Calculated properties

Lu4PdGa12 [Im-3m] (r2SCAN structure) was studied in LAK, where its product ρλ of resistivity and mean free path (constant mean free path) equals 30.6 ×10⁻¹⁶ Ω m².
Ni3Sn-type LaAl3 [P6_3/mmc, #194] (r2SCAN lattice parameters and atomic positions) was studied in PBEsol, where its product ρλ of resistivity and mean free path (constant mean free path, along a) equals 38.5 ×10⁻¹⁶ Ω m², its product ρλ of resistivity and mean free path (constant mean free path, along c) equals 12.9 ×10⁻¹⁶ Ω m² and its product ρλ of resistivity and mean free path (constant mean free path, from the conductivity's mean over directions) equals 23.2 ×10⁻¹⁶ Ω m².
Within HSE06, the Ca-Cd compound CaCd2 [P6_3/mmc, #194] (r2SCAN lattice parameters and atomic positions) is found to have a product ρλ of resistivity and mean free path (constant mean free path, along a) of 19.1 ×10⁻¹⁶ Ω m², a product ρλ of resistivity and mean free path (constant mean free path, along c) of 19.2 ×10⁻¹⁶ Ω m² and a product ρλ of resistivity and mean free path (constant mean free path, from the conductivity's mean over directions) of 19.1 ×10⁻¹⁶ Ω m².
Within r2SCAN, D022 Al3V [I4/mmm, #139] (r2SCAN lattice parameters and atomic positions) is found to have a product ρλ of resistivity and mean free path (constant mean free path, along a) of 113 ×10⁻¹⁶ Ω m², a product ρλ of resistivity and mean free path (constant mean free path, along c) of 64.3 ×10⁻¹⁶ Ω m² and a product ρλ of resistivity and mean free path (constant mean free path, from the conductivity's mean over directions) of 90.1 ×10⁻¹⁶ Ω m².
θ-CuGa2 [P4/mmm, #123] was studied in r2SCAN with spin–orbit coupling (remark: not checked against measurements), where its product ρλ of resistivity and mean free path (constant mean free path, along a) equals 8.97 ×10⁻¹⁶ Ω m², its product ρλ of resistivity and mean free path (constant mean free path, along c) equals 13.1 ×10⁻¹⁶ Ω m² and its product ρλ of resistivity and mean free path (constant mean free path, averaged over directions) equals 10.0 ×10⁻¹⁶ Ω m².
the Sc-Sn compound ScSn2 [I4_1/amd, #141] (r2SCAN lattice parameters and atomic positions) was studied in PBEsol, where its product ρλ of resistivity and mean free path (constant mean free path, along a) equals 13.3 ×10⁻¹⁶ Ω m², its product ρλ of resistivity and mean free path (constant mean free path, along c) equals 33.5 ×10⁻¹⁶ Ω m² and its product ρλ of resistivity and mean free path (constant mean free path, from the conductivity's mean over directions) equals 16.6 ×10⁻¹⁶ Ω m².
Within r2SCAN with spin–orbit coupling, o-ScRuSi (structure optimized with r2SCAN, axes chosen so that c > a > b) is found to have a product ρλ of resistivity and mean free path (constant mean free path, along a) of 25.0 ×10⁻¹⁶ Ω m², a product ρλ of resistivity and mean free path (constant mean free path, along b) of 9.86 ×10⁻¹⁶ Ω m², a product ρλ of resistivity and mean free path (constant mean free path, along c) of 13.7 ×10⁻¹⁶ Ω m² and a product ρλ of resistivity and mean free path (constant mean free path, from the conductivity's mean over directions) of 14.0 ×10⁻¹⁶ Ω m².
K [Cmcm, #63] (r2SCAN-relaxed structure, a < b < c) was studied in LAK (remark: in the main functional it relaxed into a higher symmetry), where its product ρλ of resistivity and mean free path (constant mean free path, along a) equals 22.9 ×10⁻¹⁶ Ω m², its product ρλ of resistivity and mean free path (constant mean free path, along b) equals 23.0 ×10⁻¹⁶ Ω m², its product ρλ of resistivity and mean free path (constant mean free path, along c) equals 23.1 ×10⁻¹⁶ Ω m² and its product ρλ of resistivity and mean free path (constant mean free path, from the conductivity's mean over directions) equals 23.0 ×10⁻¹⁶ Ω m².
Ni2VGa [Fm-3m] (r2SCAN structure) was studied in r2SCAN (remark: the lattice has imaginary phonons at 295 K in one or more functionals), where its product ρλ of resistivity and mean free path (constant mean free path) equals 11.1 ×10⁻¹⁶ Ω m².
Within r2SCAN, lanthanum nickel silicide (LaNiSi2) [Cmcm, #63] (relaxed using the r2SCAN functional, c the shortest axis and b the longest) is found to have a product ρλ of resistivity and mean free path (constant mean free path, along a) of 14.6 ×10⁻¹⁶ Ω m², a product ρλ of resistivity and mean free path (constant mean free path, along b) of 24.3 ×10⁻¹⁶ Ω m², a product ρλ of resistivity and mean free path (constant mean free path, along c) of 11.5 ×10⁻¹⁶ Ω m² and a product ρλ of resistivity and mean free path (constant mean free path, from the conductivity's mean over directions) of 15.3 ×10⁻¹⁶ Ω m².
Within r2SCAN with spin–orbit coupling, Mo3Ni2N [P4132] (r2SCAN structure) is found to have a product ρλ of resistivity and mean free path (constant mean free path) of 41.3 ×10⁻¹⁶ Ω m².
LuNiBC [P4/nmm] (r2SCAN structure) was studied in PBEsol, where its product ρλ of resistivity and mean free path (constant mean free path, along a) equals 24.0 ×10⁻¹⁶ Ω m², its product ρλ of resistivity and mean free path (constant mean free path, along c) equals 18.4 ×10⁻¹⁶ Ω m² and its product ρλ of resistivity and mean free path (constant mean free path, from the conductivity's mean over directions) equals 21.8 ×10⁻¹⁶ Ω m².